crystal & space group & method & V/N [Å³/atom] \\
\hline
Zr$_4$VZn$_3$ & P4/mmm & r2SCAN & 18.7 \\
Tl$_3$Pm$_2$AcTe$_6$ & C2/m & r2SCAN+rVV10 & 36.9 \\
Ca$_3$La$_2$Ge$_4$ & P2$_1$/c & r2SCAN & 26.6 \\
SrFeIrAs$_2$ & I$\bar{4}$m2 & r2SCAN & 19.9 \\
Pd$_8$Sn$_2$Sb & C2/m & r2SCAN & 16.7 \\
Sr$_2$Pd$_2$Si & C2/c & r2SCAN & 23.5 \\
C$_{18}$H$_{13}$N$_5$ & P$\bar{1}$ & r2SCAN+rVV10 & 9.9 \\
Zr$_5$Mn$_4$Fe & P4/mmm & r2SCAN & 18.6 \\